{"formula": "reaction Ir(EtCp)(cod)* → Ir(cod)* + (EtCp)* on Ir(111) precovered with 5.6 CO per nm²", "case": "1.61 nm² cell, cod: 1,5-cyclooctadiene", "xc": "harmonic transition-state theory on RPBE//rev-vdW-DF2", "remark": "the barrier may be too high, as the path starts above the reactants' lowest state; DFT didn't follow the whole path; may be too fast, as any rise to the separated fragments isn't counted; the reactant is unbound in this method, so this means little", "log10 of the forward rate constant in s⁻¹ (200 °C)": -7.0, "log10 of the forward rate constant in s⁻¹ (300 °C)": -3.6, "log10 of the forward rate constant in s⁻¹ (400 °C)": -1.3}
{"formula": "vacancy of Mo beside O on Te's site in free-standing monolayer 2H-MoTe2", "xc": "r²SCAN+rVV10", "remark": "a lower bound, as the guest's own compounds aren't counted; not checked against measurements", "formation energy when neutral (Mo-rich, with O from O2 gas) [eV]": 1.38, "formation energy when neutral (Te-rich, with O from O2 gas) [eV]": 1.05}
{"formula": "the reactant complex of the gas-phase protolysis RuOF4 + (CH3)2NNH2 → RuO(CH3N(CH3)NH)F3 + HF", "case": "singlet", "xc": "PBE0-D3(BJ)//ωB97X-D3(BJ)", "remark": "not checked against measurements", "enthalpy at 298 K relative to the separated reactants [kJ/mol]": -118.9}
{"formula": "W(110) with a terrace Br density of 0.9 per nm²", "case": "etch step *WBr4 + *Br → WBr5(g) (the W is an adatom, and takes Br from the terrace), A = 1.13 nm² per surface cell", "xc": "rev-vdW-DF2//r²SCAN+rVV10", "remark": "not checked against measurements; its electronic state is in doubt; the open-shell product is less sure", "desorption energy of the gaseous product (from its lowest adsorbed form found) [eV]": 6.09}
{"formula": "bare bixbyite In2O3(111)", "case": "N atom (bonded to 2 C and Hf; one of 2 alike) of intact adsorbed Hf(NEtMe)4, coverage 0.56 per nm²", "xc": "r²SCAN on r²SCAN+rVV10 geometries", "Bader charge of N (ground state) [e]": -1.27, "Bader charge of N (with the core hole, counting its charge) [e]": -1.19, "adsorbate's gain of Bader electrons with the core hole (which overstates the charge transfer)": 0.19, "range of the initial-state N 1s shifts over the like atoms (highest less lowest) [eV]": 0.17}
{"formula": "Ti(OH)2I2 + H2O → Ti(OH)3I + HI (gas-phase protonolysis)", "xc": "transition-state theory with Eckart tunneling on ωB97M-V//ωB97X-D3(BJ)", "remark": "this method missed its lab check on rates", "log10 of the rate constant in cm³ molecule⁻¹ s⁻¹ (100 °C, high-pressure limit)": -16.2, "log10 of the rate constant in cm³ molecule⁻¹ s⁻¹ (200 °C, high-pressure limit)": -15.6, "log10 of the rate constant in cm³ molecule⁻¹ s⁻¹ (300 °C, high-pressure limit)": -15.3, "log10 of the rate constant in cm³ molecule⁻¹ s⁻¹ (400 °C, high-pressure limit)": -15.0}
{"formula": "the reaction Co(CH2CHCH2)(CO)3* → Co(CO)3* + CH2CHCH2* on Si-terminated CoSi2(111) precovered with 8.1 H per nm²", "case": "1.49 nm² cell", "xc": "harmonic transition-state theory on RPBE//rev-vdW-DF2", "remark": "the layer has a lower arrangement that the search missed; a lower path may have been missed; any barrier to entering the layer is left out; may be too fast, as any rise to the separated fragments isn't counted", "log10 of the reaction probability per collision from the gas (300 °C, if the layer doesn't block it)": -12.1}
{"formula": "Si-centred dangling bond with C₃ back-bonds near the nitrogen-incorporated SiO2/4H-SiC polar-face interfaces", "case": "0.7 Å into the 4H-SiC from interface 1, the Si face, (0001), of 4H-SiC against nitrided SiO2, total charge 0, reaction: Si-H + HF → Si-F + H2", "xc": "hybrid DFT (HSE06)", "remark": "one path at one site in one model; not checked against measurements", "energy of the initial state relative to the neutral passivated site alone and HF in the gas [eV]": 0.09, "energy of the transition state relative to the neutral passivated site alone and HF in the gas [eV]": 1.85, "reaction energy from separated reactants to separated products [eV]": -1.13}
{"formula": "initially bare Au(100), after adsorbing 0.7 I per nm²", "case": "1.34 nm² cell", "xc": "r²SCAN+rVV10", "mean Bader charge before the modification (surface Au bonded to 1 I of the added atoms) [e]": -0.04, "mean Bader charge after the modification (surface Au bonded to 1 I of the added atoms) [e]": 0.00, "mean length of the intact back bonds to Au before the modification (surface Au bonded to 1 I of the added atoms) [Å]": 2.891, "mean length of the intact back bonds to Au after the modification (surface Au bonded to 1 I of the added atoms) [Å]": 2.958}
{"formula": "Cu (copper)", "sg": "Fm-3m", "case": "Br_{i}, Br at its most stable position, relative to Br2 gas", "xc": "PBEsol on rescaled r²SCAN geometries", "remark": "not checked against measurements; the small cell strains the interstitial, raising its energy", "solution energy (without zero-point energy) [eV]": 5.37, "solution energy (with zero-point energy from r2SCAN) [eV]": 5.40}
{"formula": "VN (vanadium nitride)", "sg": "P-6m2", "case": "Pd_{V}", "xc": "DFT (r2SCAN)", "Bader charge of Pd [e]": 0.30, "magnetic moment of Pd [μB]": 0, "relaxation volume [Å³]": 4.7, "shortest Pd-N distance [Å]": 2.20, "shortest Pd-V distance [Å]": 2.61}
{"formula": "amorphous SiO2 with 1.4 free OH per nm²", "case": "etch step (*O)3SiF + HF(g) + H2O(g) → (*O)2SiF2 + *OH + H2O(g) (HF breaking the Si-O back bond, with H2O as the proton's relay), at the Si that starts bonded to F at 1.58, O at 1.63, O at 1.63 and O at 1.65 Å, whose 1.65 Å bond breaks, 1.45 nm² cell", "xc": "r²SCAN+rVV10", "remark": "one patch of a glass that a learned potential made; one site of one small amorphous model; other bonds change too; the saddle covers only part of the step; the surface is metastable, as it has a lower form", "lower bound on the transition state's imaginary frequency [cm-1]": 269}
{"formula": "Al7GaN8", "sg": "Cm", "case": "Sr_{Ga}, ordered alloy", "xc": "hybrid DFT (HSE06)", "distance from the Sr atom to its nearest neighbour, N (charge -1) [Å]": 2.28, "displacement of the Sr atom from the lattice site (charge -1) [Å]": 0.01}
{"formula": "amorphous In-Ga oxide (In:Ga = 3:1)", "case": "In atom (bonded to 5 O; 3.86 Å from the defect) at an O vacancy (charge 0; the missing O was bonded to 4 In; nearest metals In at 1.5 Å, In at 2.2 Å, In at 2.2 Å, In at 2.5 Å and In at 3.7 Å)", "xc": "DFT (r2SCAN)", "remark": "not checked against measurements; a learned potential made the glass; with the core hole its sign may differ", "initial-state In 1s binding-energy shift (relative to its element's mean in the defect-free film) [eV]": 0.28, "initial-state In 1s binding-energy shift (relative to the same atom without the defect) [eV]": 0.02}
{"formula": "substitutional nitrogen (N_O) with additional hydrogen near the a-Al2O3/a-InGaZnO4 heterointerface", "case": "depth in a-InGaZnO4 = 2.7 Å, relative to interface 2", "xc": "HISS", "remark": "one site in one model; a metastable level in HSE06; the passivant doesn't stay bonded at the defect; a nearby site is lower; a lower state of another sort isn't counted; includes a wider rearrangement of the stack; an unsure charge correction; the same calculation in HSE06 missed its lab check", "transition level above valence band of amorphous InGaZnO4 (+6/+5) [eV]": 1.98, "transition level above valence band of amorphous InGaZnO4 (+5/+4) [eV]": 2.15}
{"formula": "a-InGaZnO4 with 6.9 surface OH sites per nm²", "case": "band of the antisymmetric Si-O stretch of O bonded to Ga and Si (mixed with the Ga-O stretch of O bonded to Ga and Si; one mode per cell) at the reacting site after the step O-H* + O-SiH3* → (O)2SiH2* + H2 (earlier: SiH3(NiPr2) binds at O-H and loses NiPr2 as HNiPr2), A_cell = 1.2 nm²", "xc": "rev-vdW-DF2", "remark": "one small patch, and a learned potential made the glass; the product may have lower forms", "mean length of the stretching bonds [Å]": 1.646}
{"formula": "HCOOH* → HCOO* + H* on Ru(10-15) with 2.4 nm⁻² of preadsorbed N,N'-dimethylacetamidinate", "case": "1.69 nm² cell, Me-amd: N,N'-dimethylacetamidinate", "xc": "rev-vdW-DF2", "remark": "this method missed its lab check on clean surfaces' barriers; any barrier to entering the layer is left out", "energy of the transition state relative to the gas-phase reactant [eV]": -0.55}
{"formula": "HfZrO4 (HZO)", "sg": "Pc", "case": "Al_{Zr}–Y_{Zr} pair, atomically ordered alloy, global-minimum geometry for each charge state q", "xc": "DD-r²SCAN", "remark": "not checked against measurements", "lowest principal value of the elastic dipole (positive if it expands the crystal) (charge 0) [eV]": 3.5, "middle principal value of the elastic dipole (positive if it expands the crystal) (charge 0) [eV]": 5.9, "highest principal value of the elastic dipole (positive if it expands the crystal) (charge 0) [eV]": 15.0}
{"formula": "interstitial H near the interface of Hf0.5Zr0.5O2/SiO2 on Si(001)", "case": "1.7 Å into the amorphous SiO2 from interface 2, the first interface of SiO2 with Hf0.5Zr0.5O2, bonded to 1 O at charge +1, bonded to 2 Hf at charge -1", "xc": "DFT (r2SCAN)", "remark": "one site in one model; one charge is only metastable; the same calculation in HSE06 missed its lab check", "transition level above valence band of Si (+1/0) [eV]": 2.33}
{"formula": "Ni3Si (trinickel silicide)", "sg": "Pm-3m", "case": "Cr diffusion via vacancies, substitutional on the Ni site, paired with a Ni vacancy, chemical potentials limited by the elemental phases or spontaneous vacancy formation, competing compounds neglected", "xc": "DFT (r2SCAN)", "remark": "this method missed its lab check; an upper bound; diffusion in real samples may be far faster", "activation energy of diffusion with equilibrium vacancies (Ni-rich) [eV]": 2.60, "activation energy of diffusion with equilibrium vacancies (Si-rich) [eV]": 2.02}
{"formula": "amorphous-phase Y2O3", "case": "one He atom, at one cell's bottleneck, in a ring of 3 Y and 3 O atoms, centred 1.68 Å from the nearest atom of the undisturbed glass, closest contact He to O 2.08 Å", "xc": "transition-state theory on r²SCAN+rVV10", "remark": "not checked against measurements; a learned potential made the glass; bonds of the glass change; uncertain by an order of magnitude or more; a real film may be far more permeable", "log10 of the permeability in mol/(m s Pa) (that cell's, dilute gas, 25 °C)": -38.6, "log10 of the permeability in mol/(m s Pa) (that cell's, dilute gas, 200 °C)": -29.4, "log10 of the permeability in mol/(m s Pa) (that cell's, dilute gas, 400 °C)": -24.7}
{"formula": "a bilayer of GaSe-type GaInS2 (S-In-Ga-S from the bottom) on HfSe2 in AbC AccA stacking", "case": "sites lettered from the bottom, anions in capitals, strained to a common lattice", "xc": "r²SCAN+rVV10", "remark": "not checked against measurements", "interlayer spacing between the facing atomic planes [Å]": 3.107, "electrostatic potential step (vacuum above minus below) [mV]": 369.3, "interlayer shear mode of rigid layers [cm-1]": 14.3, "interlayer breathing mode of rigid layers [cm-1]": 28.0, "electron transfer from the lower layer to the upper [×10¹² cm⁻²]": 0.59}
{"formula": "amorphous Ga-Zn oxide (Ga:Zn = 1:2)", "case": "Zn atom (bonded to 4 O at 1.90 to 2.09 Å), defect-free, quenched sample 5", "xc": "HSE06 on r²SCAN geometries", "remark": "such values missed their lab check; a learned potential made the glass", "quadrupole coupling C_Q of ⁶⁷Zn [MHz]": 26.9}
{"formula": "amorphous ternary oxide containing indium and gallium in a mole ratio of 2 to 1", "case": "O atom (of a hydroxyl; neighbours In at 2.15 Å (which has 5 O), In at 2.38 Å (4 O); H at 0.968 Å; 0.97 Å from the defect) at interstitial H (charge -1; as a hydroxyl; nearest metals In at 2.8 Å, In at 2.8 Å, In at 3.0 Å, In at 3.0 Å and In at 3.2 Å)", "xc": "DFT (r2SCAN)", "remark": "such values missed their lab check; a learned potential made the glass; metals trap two of the electrons, and in HSE06 such forms are almost never as stable as charge +1; includes a lasting rearrangement of the glass", "quadrupole coupling C_Q of ¹⁷O [MHz]": -6.45, "field-gradient asymmetry η": 0.47}